Calculated properties

Calculations on an ordered monolayer of C6H6O (R-OH → RO* + ½ H2, R = phenyl) on clean iridium (111) surface (3.93 molecules per nm², 2 per cell) with BEEF-vdW on rev-vdW-DF2 geometries (remark: not checked against measurements; a thicker slab probably binds a little more strongly; a ring has leant over, and binds through its carbons) yield a grafting energy per molecule from the vapour onto the ungrafted surface (favourable when negative) of -0.15 eV. Calculations on an ordered monolayer of the phosphonic acid C12H11O3P (R-PO(OH)2 → RPO3H* + ½ H2, R = biphenyl-4-yl) on bare Rh(111) (4.6 molecules per nm², 2 per cell) with rev-vdW-DF2 (remark: not checked against measurements) yield a grafting energy per molecule from the vapour onto the ungrafted surface (favourable when negative) of -2.03 eV, a ΔE$_{rxn}$ per unit area (vs uncoated surface + gas, negative if exothermic) of -9.3 eV/nm² and a WF of the uncoated surface of 5.46 eV. With rev-vdW-DF2, we obtain for an ordered monolayer of the phosphonic acid C4H11O3P (R-PO(OH)2 → RPO3H* + H*, R = butyl, H* on a surface anion) on β-Ga$_2$O$_3$, clean (010) surface (4.37 molecules per nm², 3 per cell) (remark: not checked against measurements; the uncoated surface has a lower, rebuilt form; protons moved, so the layer isn't quite the equation's product) a grafting energy per molecule from the vapour onto the ungrafted surface (favourable when negative) of -3.49 eV and a ΔE$_{rxn}$ per unit area (vs uncoated surface + gas, negative if exothermic) of -15.2 eV/nm². With rev-vdW-DF2, we obtain for an ordered monolayer of the alkyne C20H38 (R-C≡CH → RCC* + ½ H2, R = octadecyl) on bare Ta(110) (4.35 molecules per nm², 1 per cell) (remark: not checked against measurements) a grafting energy per molecule from the vapour onto the ungrafted surface (favourable when negative) of -5.39 eV, a ΔE$_{rxn}$ per unit area (vs uncoated surface + gas, negative if exothermic) of -23.4 eV/nm² and a WF of the uncoated surface of 5.04 eV.